| crystal | case | theory | remark | result |
|---|---|---|---|---|
| the reactant complex of the gas-phase protolysis RhCl3 + HN(CH3)2 → Rh(N(CH3)2)Cl2 + HCl | singlet | ωB97X-D3(BJ) | - | length of the Rh–Cl bond that is cleaved in the reaction 2.29 Å; Mayer bond index of the Rh-Cl bond that the reaction cleaves 0.86; length of the H–N bond that is cleaved in the reaction 1.02 Å; Mayer bond index of the H-N bond that the reaction cleaves 0.93; Rh–N distance (bond formed in the reaction) 1.97 Å; rhodium-nitrogen bond order from Mayer analysis for the bond that the reaction forms 0.76 |
| gas-phase RhCl(CO)₂ + GeH₃ → Rh(CO)₂ + GeH₃Cl abstraction transition state | doublet reaction channel | ωB97X-D3(BJ) | - | d(Rh–Cl) of the breaking bond 2.37 Å; Mayer bond index of the breaking Rh···Cl bond 0.50; length of the developing germanium–chlorine bond 2.40 Å; Mayer bond order of the developing germanium–chlorine bond 0.59 |
| vapor-phase conversion of RhCl₃ and SiH₂I₂ into RhCl₂I and SiH₂ClI by exchange of ligands | - | ωB97X-D3(BJ) | a ground state's spin is unsure | length of the reacting Rh–Cl bond in the first reactant 2.16 Å; MBO(Rh–Cl) for the reacting bond in the first reactant 1.09; net charge on the Rh atom in reactant 1 by Hirshfeld partitioning 0.47 e |
| entrance-channel complex for gas-phase formation of Rh(SiCl₃)(PF₃)₂ from RhCl(PF₃)₂ and SiCl₂ by insertion | spin singlet | ωB97X-D3(BJ) | - | length of the Rh–Cl bond that is cleaved in the reaction 2.41 Å; Mayer bond index of the Rh-Cl bond that the reaction cleaves 0.49; Rh–Si distance (bond formed in the reaction) 3.18 Å; rhodium-silicon bond order from Mayer analysis for the bond that the reaction forms 0.04; Si–Cl distance (bond formed in the reaction) 2.31 Å; silicon-chlorine bond order from Mayer analysis for the bond that the reaction forms 0.70 |